Calculated properties

When CH3OH adsorbed on Si-terminated ZrSi2(021) (axes c < a < b) is calculated with r²SCAN+rVV10//rev-vdW-DF2 (remark: the same calculation in rev-vdW-DF2 missed its lab check on binding energies), the harmonic ΔG_ads at 200 °C, 10 Pa is 0.38 eV, the harmonic ΔG_ads at 300 °C, 10 Pa is 0.62 eV and the harmonic ΔG_ads at 400 °C, 10 Pa is 0.85 eV.
We ran PBEsol on HSE06 geometries on a complex of a native O interstitial and a substitutional Ge impurity at the Zr site in monoclinic zirconia in No. 14 (charge +1, spin 1/2, about C1 symmetry, nucleus: Ge with 6 O at 1.84 to 1.97 Å, part of the defect, 2.69 Å from the atom with the most spin) (remark: the isotropic part lacks core polarization) and found that its ⁷³Ge isotropic HF parameter a is 7.86 MHz and its ⁷³Ge dipolar hyperfine constant T (A∥ = a_iso + 2T) is -0.12 MHz.
We ran HSE06-D3(BJ)//r²SCAN+rVV10 with a ωB97M-V cluster correction on the etch step (*Si)(*SiH)2Si• + COF2(g) → (*Si)(*SiH)2SiF + COF(g) (the dangling bond taking F from COF2) on (110)-oriented silicon in which every top surface atom carries one H atom (1.25 nm² cell) (remark: r2SCAN+rVV10 missed its lab check on barriers; semilocal DFT tends to lower or remove radicals' barriers) and found that its barrier height ΔE‡ above the adsorbed pre-reaction complex is 1.50 eV, its transition-state energy relative to the separated reactants is 1.33 eV, its reverse barrier from the adsorbed products is 2.01 eV and its effective activation energy E_a,eff (largest rise from any state to any subsequent state, desorption included) is 1.50 eV.
When a vacant Si site on the Si-terminated (001) facet of PdSi (structure type MnP) (ideal cut, lowest-energy termination) is calculated with DFT-PBEsol (remark: the same calculation in r2SCAN missed its lab check on pure metals' adatoms; its lowest form is 2 × Si vacancy plus Si adatom; a lower path may exist; a lower form of the defect may exist; may depend on the cell's size; may not be converged with the cell's size; this ideal face wouldn't be stable in equilibrium), the energy barrier to migration parallel to [010] is 1.27 eV, the E_m along [010] (from the lowest metastable state on the path) is 0.77 eV, the energy of the saddle point for diffusion in the [010] direction with respect to the unreconstructed defect is 0.94 eV, the migration energy barrier transverse to [010] is 1.35 eV and the E_m across [010] (from the lowest metastable state on the path) is 1.02 eV.
When the gas-phase reaction Mo(PF3)3 → Mo(PF3)2 + PF3 is calculated with a collision-limit estimate on ωB97M(2)//PBE0-D3(BJ) (remark: not checked against measurements; a ground state's spin is unsure), the upper bound on log10(k∞/s⁻¹) at 400 °C is -0.4.
We ran rev-vdW-DF2 on AlH3(ads) on NiAl(100) with Al termination and found that its nearest-neighbor distance from adsorbate Al to surface Al is 2.55 Å, its shortest Al–Ni bond length between adsorbate and surface is 2.88 Å, its shortest H–Al bond length between adsorbate and surface is 1.69 Å and its longest intra-adsorbate Al-H bond length is 1.87 Å.
When a Zn atom (with a share of the trapped electrons; neighbours O at 1.95, 2.01 and 2.09 Å; nearest metal Ga at 2.54 Å; 1.67 Å from the defect) at an O vacancy with one H 2.1 Å away (charge -1; as H on metal; the missing O was bonded to 1 Ga and 2 Zn; the metals nearest to the vacant site are Ga at 1.4 Å, Zn at 1.7 Å, Zn at 1.7 Å, Zn at 2.9 Å and Ga at 3.2 Å) in amorphous oxide of Ga and Zn in the atomic ratio 1:5 is calculated with r²SCAN ΔSCF (remark: not checked against measurements; a learned potential made the glass; metals trap two of the electrons, and in HSE06 such forms are almost never as stable as charge +1; without the cell's charged background, about 0.2 eV higher per unit of positive charge), the Zn 2p chemical shift in binding energy, referenced to the average of all Zn sites in the defect-free film is -0.05 eV.
When Pt on Al's site in alpha-Al2O3 in R-3c (charge -2, spin 1/2, about C1 symmetry, nucleus: O with 4 Al at 1.86 to 2.01 Å, 2.9 Å from the atom with the most spin) is calculated with r²SCAN on HSE06 geometries (remark: this charge is never the stable one), the ¹⁷O nuclear quadrupole coupling e²Qq/h is 2.25 MHz and the net unpaired spin inside the atomic Voronoi polyhedron is 0.031 electrons.
We ran binary-encounter-Bethe (BEB) theory on G0W0 levels//ωB97X-D3(BJ) on gaseous BMe2(NCO) (name: (isocyanato)dimethylborane) (remark: not checked against measurements) and found that its total cross section for ionization by electron impact at 12 eV is 0.135 Å², its total cross section for ionization by electron impact at 15 eV is 0.981 Å², its total cross section for ionization by electron impact at 20 eV is 3.68 Å², its total cross section for ionization by electron impact at 30 eV is 7.91 Å², its total cross section for ionization by electron impact at 50 eV is 11.6 Å² and its total cross section for ionization by electron impact at 70 eV is 12.6 Å².
We ran DFT (r2SCAN) on a Zn atom (bonded to 4 O; 2.75 Å from the defect) at an O vacancy (charge +2; the missing O was bonded to 1 Ga and 3 Zn; nearest metals Ga at 2.0 Å, Zn at 2.1 Å, Zn at 2.7 Å, Zn at 2.8 Å and Ga at 3.4 Å) in a-InGaZnO (In:Ga:Zn = 1:3:6) (remark: such values missed their lab check; a learned potential made the glass) and found that its QCC C_Q for Zn-67 is 41.0 MHz and its asymmetry parameter η of the electric field gradient tensor is 0.65.
We ran r²SCAN ΔSCF on Be on Si's site next to P on Si's site in 4H-SiC in P63mc (4H polytype, charge -1, on the Si site with 4 C at 1.88 to 1.89 Å and the Si site with 4 C at 1.89 to 1.90 Å, atom: Be with 4 C at 1.87 to 1.97 Å, part of the defect) (remark: such values missed their lab check, which had only other elements) and found that its Be 1s BE shift referenced to the beryllium-on-silicon defect with charge -2 is 0.49 eV.
We ran HSE06 ΔSCF on r²SCAN+rVV10 geometries on a C atom (in C6H16NSi; bonded to 3 H and C; one of 4 alike) of reacted SiH3(NiPr2) (split into C6H16NSi (on O) and H (on Si)) on dehydrated a-SiO2 surface carrying free OH groups (1.4 per nm²) alongside strained, exposed Si atoms (coverage 0.69 per nm²) (remark: not checked against measurements; one small patch, and a learned potential made the glass; the surface is metastable, as it has a lower form; other products may be lower) and found that its C 1s binding energy minus that of C bonded to 3 H and C in gaseous SiH3(NiPr2) is -0.24 eV.
When the rupture of the Si–N linkage upon HF2⁻ attack on SiF3–NHSiH3 (a molecular model of silicon nitride) in aqueous media (4 further explicit waters, etchant at 1 mol/L, associative path) is calculated with LC-ωPBE-D3(BJ)/SMD//B3LYP-D4 (remark: this method missed its lab check; the change with temperature is unreliable; ωB97M-V's Si-N barriers are far below those from measured etch rates), the log10 k (Eyring, per bond, k in s⁻¹, 80 °C, 1 M etchant) is 7.5.
We ran r²SCAN+rVV10 on a short-circuited TiN(111)/HfO2(001)/TiN(111) capacitor with a polar Pca2_1 film and Ti-terminated electrodes (8 cation planes thick, rock-salt TiN strained to fit the film, abrupt single-domain model, polarization counted from cubic fluorite, with 1/2 O removed for each outermost cation at its top interface, polarized away from the top interface) (remark: not checked against measurements) and found that its E_z in the film (+z along the out-of-plane polarization) is 0.1 MV/cm.
When Ir migration by the vacancy mechanism in Nb2N in P-31m (on Nb's site, paired with a vacancy of Nb) is calculated with optB86b-vdW on r²SCAN geometries (remark: not checked against measurements; activation energies built on it missed their lab check), the migration energy in the (001) plane is 2.90 eV, the upper bound on the migration barrier for three-dimensional diffusion is 3.02 eV and the highest saddle-point energy for solute jumps, relative to the most stable solute–vacancy pair is 2.16 eV.
We ran r²SCAN+rVV10//rev-vdW-DF2 on the reaction Ru(dmbd)(CO)3(g) + 2 HCHO(g) → Ru(s) + 3 C2H2(g) + 5 CO(g) + 4 H2(g) (dmbd: 2,3-dimethylbutadiene) (remark: this method missed its lab check, putting depositions too far uphill) and found that its ZPE-uncorrected reaction energy (electronic energies only) is 12.22 eV, its free energy change of the reaction at 200 °C, 1 bar of each gas is 4.94 eV, its free energy change of the reaction at 300 °C, 1 bar of each gas is 3.67 eV and its free energy change of the reaction at 400 °C, 1 bar of each gas is 2.40 eV.
We ran harmonic transition-state theory on r²SCAN+rVV10//rev-vdW-DF2 on the splitting of surface-bound SiH3CH3 into surface-bound SiH2CH3 and one hydrogen adatom on the Si termination of C54-TiSi2(111) precovered with CH3CH(CH3)O at an areal density of 4.4 nm⁻² (1.36 nm² cell) (remark: the same calculation in rev-vdW-DF2 missed its lab check on clean surfaces' barriers; the layer has a lower arrangement that the search missed; the saddle has no imaginary mode on a rigid slab; the surface itself rearranges; counts from the reactant's rearranged layer; the top may be too high, as its layer is in a higher form than the reactant's; the search may have missed a lower arrangement of the layer; may be too fast, as any rise to the separated fragments isn't counted; a reactant or product has no intact minimum) and found that its log10 γ (reaction probability per gas-phase collision with the surface, no blocking by the layer, 300 °C) is -13.8.
We ran DFT (r2SCAN) on Re in P63/mmc (in tension along [2-1-10], other stresses relaxed) (remark: in r2SCAN the structure is unstable, or nearly so, even before it's strained) and found that its true tensile stress σ at ε = 1% is 4.53 GPa, its true tensile stress σ at ε = 2.5% is 10.3 GPa, its true tensile stress σ at ε = 5% is 15.1 GPa and its true tensile stress σ at ε = 7.5% is 17.6 GPa.
When the reaction CCO* → C2* + O* on Rh(100) is calculated with r²SCAN+rVV10//rev-vdW-DF2 (remark: the same calculation in rev-vdW-DF2 missed its lab check), the energy barrier for the surface reaction from the adsorbed initial state is 2.53 eV.
When a complex of a substitutional Si impurity at the In site and a substitutional Cd impurity at the In site in zincblende indium phosphide (charge 0, Cs symmetry, atom: the defect's Si, with 4 P as neighbours) is calculated with DFT (r2SCAN) (remark: further local modes may be missing), the largest wavenumber from the one-atom partial Hessian (rest of the lattice frozen) is 353 cm⁻¹, the Einstein wavenumber along the intermediate principal axis (all other atoms fixed) is 336 cm⁻¹ and the single-atom vibrational frequency in the softest direction with all other atoms frozen is 333 cm⁻¹.
We ran r²SCAN+rVV10 on an O vacancy plus Cl close to the interface between amorphous HfO2 and a WSe2 monolayer (2.0 Å into the amorphous HfO2 from interface 1) (remark: one site in one model; shallow levels aren't counted) and found that its charge state of lowest formation energy for E_F from E_v to E_c of monolayer WSe2 is 1 e.
When the band of the antisymmetric N-H stretch of NH2 bonded to Si (one mode per cell) at the reacting site after the step N-H* + Hf(NMe2)4 → N-Hf(NMe2)3* + HNMe2 on (0001) surface of β-Si3N4 bearing 6.0 NH2 and 6.0 NH per square nanometer (1.5 nm² cell) is calculated with rev-vdW-DF2 (remark: the product may have lower forms), the mean bond distance of the stretching bonds is 1.023 Å.
We ran r²SCAN+rVV10 on an α-In2Se3-type monolayer of Ga2S3 (at -1% biaxial strain, uniform polarization reversal at fixed lattice, starting with the fourfold metal below and sixfold above, s is the path length over all atoms) (remark: not checked against measurements) and found that its height of the central anion above the average metal height at s = 1.97 Å is 0.00 Å.
When substitutional Ni on Cu sites at the (112)[1-10] symmetric tilt grain boundary of θ-phase CuAl2 (one solute atom per 0.83 nm²) is calculated with DFT (r2SCAN) (remark: not checked against measurements; the fracture surfaces are metastable), the Rice-Wang strengthening energy per solute atom (positive = strengthening, negative = embrittling), solute in its most stable site on either fracture surface is 0.42 eV, the ΔW_sep per unit area with the solute on its preferred fracture surface, at the most stable site is 0.08 J m-2 and the surface segregation energy from a substitutional site in bulk CuAl2, solute at its most stable site on either fracture surface (negative if bound) is 0.13 eV.